Calculated properties

compound	symmetry	theory	average distance between Ca and its 14 nearest neighbours [Å]	average distance between Sr and its 14 nearest neighbours [Å]
SrCa₃Hg₈	Cm, #8	GGA-PBEsol	3.395	3.415